- trigonal PtCo2Pd (space group No. 156), lattice parameters set to FeCo2Pd values: r2SCAN net spin moment 1.10 Bohr magnetons per atom
- tetragonal Ru2RhCo4Ni (space group No. 123): HSE06 net spin moment 1.62 Bohr magnetons per atom